Calculated properties

Calculations on neutral Sn_{Au} in Sn3Cu4Au (space group Pmm2) (32-atom host supercell, chemical potentials taken from the elemental phases) with GAM (remark: doubtful: it includes the strain energy of another functional's geometry) yield an E_f of -0.48 eV.
Calculations on In_{Mn} (next to 4 Co and 4 Mn) in inverse Heusler GaCoMn2 (space group F-43m) (1 out of 16) with DFT-r2SCAN yield a N(E) within ~0.4 eV of E_F of 0.455 states/eV per atom, an electron spin polarization in an energy window around E_F of -6.13 %, a total magnetic moment per cell of 61.04 μ_B and a maximum spin magnetic moment on a single atom of 3.690 μ_B.
Calculations on W5V2 (space group C2/m) with DFT-PBEsol yield an incompressibility of 289 GPa.
Calculations on Al5S8 (space group F-43m) with r²SCAN+D3(BJ)-ATM yield an atomic volume of 18.3 Å³ per atom.
Calculations on BiSnIn2Au2 (space group R3m) with DFT-r2SCAN yield a N(E) within ~0.4 eV of E_F of 0.366 states/eV per atom.
Calculations on AlB2-type NbB2 (space group P6/mmm) with DFT (LDA) yield a N(E) within ~0.4 eV of E_F of 0.330 states/eV per atom.
Calculations on neutral Vac_{In} in Ga9In2Mg (space group P4/mmm) (24-atom host supercell, chemical potentials taken from the elemental phases) with DFT-PBEsol yield an E_f of 0.35 eV.
With DFT-HSE06, we obtain for neutral Co_{Cl} (site 1 of 2) in CoSc7Cl12 (space group R-3) (40-atom host supercell, chemical potentials taken from the elemental phases) (remark: doubtful: it includes the strain energy of another functional's geometry) an E_f of 5.79 eV.
With DFT-HSE06, we obtain for SnPb4SSe4(11-20) (space group R3m) (8.5 Å thick film) a calculated VBM–CBM gap of 1.56 eV.
Calculations on WNbTaSi6(100) (space group Fmm2) (6.9 Å thick film) with DFT-HSE06 yield a N(E) within ~0.2 eV of E_F of 0.400 states/eV per atom.
Calculations on Bi2PoSe2 (space group R3m) with vdW-DF-C09 yield an elastic stiffness coefficient c33 of 61.27 GPa, an elastic stiffness coefficient c44 of 34.86 GPa and a Poisson's ratio (Voigt–Reuss–Hill average) of 0.272.
With N12, we obtain for Ni4MoTa5Ru6 (space group Fmm2) a N(E) within ~0.4 eV of E_F of 1.048 states/eV per atom.
With DFT-PBEsol, we obtain for N_{O} (site 2 of 4) in Ga2CuInO4 (space group P-1) (1 out of 16) (remark: doubtful: it relaxed to a cell whose proportions differ from the given one's by over 8%) a substitution energy of 3.33 eV.
With HISS+SOC, we obtain for CuPd2Hf(100) (space group I4/mmm) (9.8 Å thick film) (remark: doubtful: it includes the strain energy of another functional's geometry) a surface energy γ of 2.04 J m⁻².
With DFT-PBEsol, we obtain for Mo13V2(010) (space group P-1) (12.7 Å thick film) a N(E) within ~0.2 eV of E_F of 0.743 states/eV per atom.
With HISS, we obtain for RhTi2(110) (space group I4/mmm) (8.6 Å thick film) a calculated VBM–CBM gap of 0.00 eV. Experiment gives bulk RhTi2 (phase not stated) a band gap of 0 eV (a metal, no gap).
Calculations on a neutral Cu-on-Ni antisite in NiCu5 (space group Amm2) (36-atom cell) with HLE17 yield a N(E) within ~0.4 eV of E_F of 0.316 states/eV per atom.
Calculations on LiAuP2 (space group Cc) with MGGAC yield a calculated max. energy gap near E_F of 0.595 eV and a calculated energy separation between the highest filled and lowest empty states of 0.595 eV.
Calculations on IrV9(100) (space group C2/m) (18.0 Å thick film) with HSEsol yield a calculated VBM–CBM gap of 0.00 eV.
With DD-PBE0, we obtain for Cd_{V} in ilmenite-type VCuO3 (space group R-3) (1 out of 8) a calculated max. energy gap near E_F of 0.362 eV, a calculated energy separation between the highest filled and lowest empty states of 0.193 eV, a total magnetic moment per cell of 3 μ_B and a maximum spin magnetic moment on a single atom of 0.439 μ_B.
With DFT (LDA), we obtain for a neutral Mg vacancy (site 3 of 3) in Mg3Zn3S4Te2 (space group P3m1) (36-atom cell, from the pure elements) (remark: doubtful: it includes the strain energy of another functional's geometry) an E_f of 2.76 eV.
Calculations on AlPd2Sc4(0001) (space group R-3m) (22.0 Å thick film) with rev-vdW-DF2 yield a vacuum work function of 2.91 eV.
Calculations on the (0001) surface of Co (space group P6/mmm) (10.4 Å film) with HISS (remark: doubtful: the cells may be in different spin or electronic states, so their differences needn't come from the stated change) yield a vacuum work function of 4.26 eV. When Co (P63/mmc) is measured, the work function is 5.2 eV (single crystal, (0001) face, angle-resolved photoemission).
With DFT-HSE06, we obtain for the (11-20) surface of Al2B2P3As (space group P3m1) (5.3 Å film) an average nearest-neighbor distance ⟨d_NN⟩ of 2.089 Å, a height difference between the highest and lowest nuclei in the film of 4.636 Å and a min. internuclear distance of 1.906 Å.